Calculated properties

At the DD-r2SCAN level, S on O's site in beta-Ga2O3 (space group C2/m) (on the O site with 3 Ga neighbours at a mean 1.91 Å, net spin 1 μB at charge +3 and 0 μB at charge +2) (remark: one charge is never the lowest (negative U)) shows a (2+/3+) thermodynamic transition level above the valence band edge of 1.21 eV and a (2+/3+) thermodynamic transition level below the conduction band edge of 4.33 eV.
At the r2SCAN+rVV10 + SOC level, F_Se in freestanding 1L WSe2 (2H phase, biaxial strain ε = +2%) (remark: such values missed their lab check) shows a (0/+) thermodynamic transition level above the valence band edge of 0.41 eV, a donor ionization energy (0/+) of 0.76 eV, an ε(+1/0) − E_vac of -4.76 eV, an acceptor ionization energy (−/0) of 1.53 eV, a (−/0) thermodynamic transition level below the conduction band edge of -0.37 eV and an ε(0/-1) − E_vac of -3.64 eV.
At the HSE06 level, Cd substituting for Hf (Cd_Hf) in ordered Hf0.5Zr0.5O2 (space group P-1, triclinic) (alloy with an ordered atomic arrangement) (remark: the host's gap may be too narrow) shows a (2−/0) thermodynamic transition level above the valence band edge of 1.33 eV and a (2−/0) thermodynamic transition level below the conduction band edge of 4.12 eV.
According to r2SCAN, an excess Ga atom in non-crystalline ZrO2 (energetically preferred site of each cell, arithmetic mean over cells) (remark: not checked against measurements; a learned potential made the glass; a charge between them is left out, as it didn't stay on the guest) has a (+/3+) thermodynamic transition level above the valence band edge of 3.07 eV.
According to r2SCAN with HSE06 band edges + a polaron self-interaction correction, Sr substituting for Sc (Sr_Sc) in ordered Sc0.125Al0.875N (space group Cm, monoclinic) (alloy with an ordered atomic arrangement) (remark: the host's gap may be too narrow; this method missed its lab check) has an acceptor ionization energy (−/0) of 1.98 eV and a (−/0) thermodynamic transition level below the conduction band edge of 3.37 eV.
At the HSE06 level, Li substituting for In (Li_In) in ordered In0.25Al0.75As (space group P-43m, cubic) (alloy with an ordered atomic arrangement) (remark: not converged with the cell's size; may be too deep) shows an acceptor ionization energy (−/0) of 0.25 eV, a (−/0) thermodynamic transition level below the conduction band edge of 1.90 eV, a (2−/−) thermodynamic transition level above the valence band edge of 0.56 eV and a (2−/−) thermodynamic transition level below the conduction band edge of 1.59 eV.
At the G₀W₀@r2SCAN + r2SCAN+rVV10 relaxation energies level, P on Zn's site in MgZnSe2 (space group P-4m2) (an ordered alloy) (remark: a charge may not be stable; an unsure finite-size correction; the host's gap may be too narrow; not converged with the cell's size; not checked against measurements) shows a (2+/3+) thermodynamic transition level above the valence band edge of 0.68 eV.
At the DD-RSH-CAM level, interstitial W in MgAl2O4 spinel (space group Fd-3m) (remark: a lower state may be missing; spin-orbit coupling matters here, and is left out; less sure for a partly filled d or f shell; the host's gap may be too wide; this method missed its lab check) shows a (3+/4+) thermodynamic transition level above the valence band edge of 3.82 eV, a (3+/4+) thermodynamic transition level below the conduction band edge of 5.41 eV, a (2+/3+) thermodynamic transition level above the valence band edge of 6.30 eV, a (2+/3+) thermodynamic transition level below the conduction band edge of 2.94 eV, a (0/2+) thermodynamic transition level above the valence band edge of 7.19 eV and a (0/2+) thermodynamic transition level below the conduction band edge of 2.04 eV.
According to HISS, interstitial F next to interstitial C (F_i–C_i) in silicon-I (N↑ − N↓ equivalent to 1 μB at q = 0 and 0 μB at q = -1) (remark: this method missed its lab check) has an acceptor ionization energy (−/0) of 0.99 eV and a (−/0) thermodynamic transition level below the conduction band edge of 0.44 eV.
According to dielectric-dependent range-separated hybrid r2SCAN, fluorine atom replacing tellurium in a free-standing 2H-MoTe2 monolayer (remark: the defect holds the carrier little better than the perfect sheet does; a charge is only barely stable; such values missed their lab check) has a (2−/−) thermodynamic transition level above the valence band edge of 2.09 eV, a (2−/−) thermodynamic transition level below the conduction band edge of -0.19 eV and an ε(-1/-2) − E_vac of -3.31 eV.
At the HSE06 level, Na on Si's site in Si2CN4 (space group Aea2) (remark: the host's gap may be too narrow) shows a (0/3+) thermodynamic transition level above the valence band edge of 1.17 eV, a (0/3+) thermodynamic transition level below the conduction band edge of 4.61 eV, an acceptor ionization energy (−/0) of 1.68 eV, a (−/0) thermodynamic transition level below the conduction band edge of 4.10 eV, a (3−/−) thermodynamic transition level above the valence band edge of 2.58 eV and a (3−/−) thermodynamic transition level below the conduction band edge of 3.20 eV.
According to DD-RSH-CAM, Mn substituting for Ti (Mn_Ti) in rhombohedral BTO (remark: less sure for a partly filled d or f shell; the carriers may be the host's own; a charge may not be stable; this method missed its lab check) has a (3−/2−) thermodynamic transition level above the valence band edge of 3.72 eV and a (3−/2−) thermodynamic transition level below the conduction band edge of 1.48 eV.
According to r2SCAN with HSE06 band edges + a polaron self-interaction correction, Li on Zn's site in MgZnO2 (space group Pmc21) (an ordered alloy) (remark: the host's gap may be too narrow; this method missed its lab check) has an acceptor ionization energy (−/0) of 1.17 eV and a (−/0) thermodynamic transition level below the conduction band edge of 2.70 eV.
According to r2SCAN+rVV10 with HSE06 band edges, Pt substituting for Cd (Pt_Cd) in cadmoselite (cadmium selenide) (remark: spin-orbit coupling matters here, and is left out; less sure for a partly filled d or f shell) has a (0/+) thermodynamic transition level above the valence band edge of 0.63 eV, a donor ionization energy (0/+) of 0.95 eV, an acceptor ionization energy (−/0) of 1.44 eV and a (−/0) thermodynamic transition level below the conduction band edge of 0.15 eV.
At the DD-r2SCAN level, C substituting for O (C_O) in ferroelectric orthorhombic hafnia (O site surrounded by 4 Hf atoms averaging 2.18 Å away, m_tot(q = +4) = 0 μB, m_tot(q = +3) = 1 μB, q = +4 not in its ground-state configuration) (remark: it has rearranged away from the named sites) shows a (3+/4+) thermodynamic transition level above the valence band edge of 2.73 eV and a (3+/4+) thermodynamic transition level below the conduction band edge of 4.14 eV.
According to r2SCAN, Ag substituting for Ge (Ag_Ge) in rutile germania (space group P42/mnm, tetragonal) (N↑ − N↓ equivalent to 2 μB at q = -1 and 1 μB at q = -2) (remark: this method missed its lab check) has a (2−/−) thermodynamic transition level above the valence band edge of 2.43 eV and a (2−/−) thermodynamic transition level below the conduction band edge of 0.07 eV.
According to r2SCAN, P substituting for C next to As substituting for Si (P_C–As_Si) in 4H-silicon carbide (C_h–Si_k site pair, total magnetization 1 μ_B (q = +1) and 0 μ_B (q = 0)) (remark: one charge is never the lowest (negative U); the same atoms are lower as another defect; this method missed its lab check) has a (0/+) thermodynamic transition level above the valence band edge of 2.07 eV and a donor ionization energy (0/+) of 0.54 eV.
According to DD-r2SCAN, Hg substituting for Sn (Hg_Sn) in cassiterite (stannic oxide) (N↑ − N↓ equivalent to 2 μB at q = 0 and 1 μB at q = -1) has an acceptor ionization energy (−/0) of 2.07 eV and a (−/0) thermodynamic transition level below the conduction band edge of 1.92 eV.
According to r2SCAN with HSE06 band edges, As on Zn's site in Zn2SnO4 (space group P4122) (on the 4a site with 6 O neighbours at a mean 2.13 Å) (remark: an unsure finite-size correction; the host's gap may be too narrow) has a (+/3+) thermodynamic transition level above the valence band edge of 2.07 eV and a (+/3+) thermodynamic transition level below the conduction band edge of 1.20 eV.
According to DD-RSH-CAM, Sn substituting for Nb (Sn_Nb) in ferroelectric LN (space group R3c, rhombohedral) (remark: the carriers may be the host's own; a charge may not be stable; this method missed its lab check) has a (2+/3+) thermodynamic transition level above the valence band edge of 1.80 eV and a (2+/3+) thermodynamic transition level below the conduction band edge of 4.39 eV.
According to HSE06, Tc substituting for Zr (Tc_Zr) in monoclinic zirconium dioxide (net spin moment: 2 μB for charge -3, 1 μB for charge -4, metastable defect configuration for charge -4) (remark: one charge is never the lowest (negative U); the spin is unsure; one charge would lose its carrier to a band) has a (4−/3−) thermodynamic transition level above the valence band edge of 5.29 eV and a (4−/3−) thermodynamic transition level below the conduction band edge of 0.00 eV.
According to dielectric-dependent range-separated hybrid r2SCAN, an adatom of Al on the Se face on free-standing monolayer WSSe (Janus 2H) (remark: a charge is only barely stable; such values missed their lab check) has an acceptor ionization energy (−/0) of 2.68 eV, a (−/0) thermodynamic transition level below the conduction band edge of 0.08 eV and an ε(0/-1) − E_vac of -3.43 eV.
At the HISS level, Na substituting for Mg (Na_Mg) in periclase (magnesia) (N↑ − N↓ equivalent to 1 μB at q = 0 and 0 μB at q = -1) (remark: this method missed its lab check) shows an acceptor ionization energy (−/0) of 0.74 eV and a (−/0) thermodynamic transition level below the conduction band edge of 7.07 eV.
According to r2SCAN+rVV10, interstitial W inside the layer of free-standing monolayer WSi2N4 (remark: such values missed their lab check) has a (+/2+) thermodynamic transition level above the valence band edge of -0.57 eV, a (+/2+) thermodynamic transition level below the conduction band edge of 2.81 eV, an ε(+2/+1) − E_vac of -5.78 eV, a (2−/−) thermodynamic transition level above the valence band edge of 2.71 eV, a (2−/−) thermodynamic transition level below the conduction band edge of -0.47 eV and an ε(-1/-2) − E_vac of -2.51 eV.